Simulation summary

Task: estimate the r2SCAN+rVV10 result for a pseudomorphic Zn overlayer on Pd(100) (remark: this method missed its lab check on wetting; the slab's magnetism may be an artefact).
Answer: per-atom energy of deposited monolayer 1 relative to the unstrained bulk metal (negative if the film wets the substrate) -1.06 eV, differential formation energy per atom of monolayer 2 (reference: unstrained bulk metal) 0.06 eV, Δγ for the first monolayer, bulk-metal reference -2.25 J/m^2, Eb(1 ML) = (E_slab + N E_atom − EML/slab)/N 2.75 eV and energy per atom for the first ML to go subsurface, under the outermost substrate layer -0.33 eV

Q: What does rev-vdW-DF2 give for a pseudomorphic Re overlayer on Os(0001) (remark: the same calculation in r2SCAN+rVV10 missed its lab check on wetting)?
A: The per-atom energy of deposited monolayer 1 relative to the unstrained bulk metal (negative if the film wets the substrate) is -0.12 eV, the differential formation energy per atom of monolayer 2 (reference: unstrained bulk metal) is -0.06 eV, the differential formation energy per atom of monolayer 3 (reference: unstrained bulk metal) is -0.06 eV, the Δγ for the first monolayer, bulk-metal reference is -0.29 J/m^2, the Eb(1 ML) = (E_slab + N E_atom − EML/slab)/N is 8.20 eV and the energy per atom for the first ML to go subsurface, under the outermost substrate layer is -0.26 eV.

Q: What does rev-vdW-DF2 give for a pseudomorphic Rh overlayer on V(110) (remark: the same calculation in r2SCAN+rVV10 missed its lab check on wetting)?
A: The per-atom energy of deposited monolayer 1 relative to the unstrained bulk metal (negative if the film wets the substrate) is -0.68 eV, the differential formation energy per atom of monolayer 2 (reference: unstrained bulk metal) is 0.48 eV, the differential formation energy per atom of monolayer 3 (reference: unstrained bulk metal) is 0.21 eV, the Δγ for the first monolayer, bulk-metal reference is -1.73 J/m^2, the Eb(1 ML) = (E_slab + N E_atom − EML/slab)/N is 6.79 eV and the energy per atom for the first ML to go subsurface, under the outermost substrate layer is 0.46 eV.

Q: What does PBEsol give for a pseudomorphic Cu film on the bare TiC(100) surface (remark: the same calculation in r2SCAN+rVV10 missed its lab check on wetting)?
A: The per-atom energy of deposited monolayer 1 relative to the unstrained bulk metal (negative if the film wets the substrate) is 0.81 eV, the differential formation energy per atom of monolayer 2 (reference: unstrained bulk metal) is -0.42 eV, the differential formation energy per atom of monolayer 3 (reference: unstrained bulk metal) is 0.25 eV, the Δγ for the first monolayer, bulk-metal reference is 1.38 J/m^2 and the Eb(1 ML) = (E_slab + N E_atom − EML/slab)/N is 3.27 eV.

Q: What does RPBE give for a pseudomorphic Mo overlayer on Au(100) (remark: the same calculation in r2SCAN+rVV10 missed its lab check on wetting)?
A: The per-atom energy of deposited monolayer 1 relative to the unstrained bulk metal (negative if the film wets the substrate) is 1.94 eV, the differential formation energy per atom of monolayer 2 (reference: unstrained bulk metal) is -0.31 eV, the differential formation energy per atom of monolayer 3 (reference: unstrained bulk metal) is 0.54 eV, the Δγ for the first monolayer, bulk-metal reference is 3.53 J/m^2, the Eb(1 ML) = (E_slab + N E_atom − EML/slab)/N is 3.71 eV and the energy per atom for the first ML to go subsurface, under the outermost substrate layer is -1.25 eV.